1. S substitution for Ni at the Σ11 (113)[11̄0] symmetric tilt GB in fluorite NiSi₂, replacing nickel 0.7 Å from the grain-boundary plane, one solute atom for every 0.72 nm²: r²SCAN (remark: not checked against measurements; the solute relaxes over 1 Å off that site) energy of the segregated solute minus that of the solute on a substitutional site in bulk NiSi₂ -1.98 eV
2. S substituting for Si at the coincidence interface of Si-terminated NiSi2(111) with Ti-terminated TiN(111), one solute atom per 0.88 nm², matched at 7:12 surface cells, rotated by 10.9°, TiN strained by -2.8% and -2.8%: RPBE (remark: not checked against measurements; an idealized interface, with no sites tried inside the TiN) energy of the solute at its most stable segregation site minus that on a substitutional site in bulk NiSi₂ -1.26 eV
3. S replacing Si at the coincidence interface between Si-terminated NiSi₂(111) and Si-terminated 3C-SiC(111), substitutional on Si (2.5 Å from the interface plane, one solute per 1.13 nm²), 9:13 commensurate cells, misorientation 13.9°, SiC strains 2.9% and 2.9%: r²SCAN (remark: not checked against measurements; an idealized interface, with no sites tried inside the SiC) energy of the segregated solute minus that of the solute on a substitutional site in bulk NiSi₂ -0.02 eV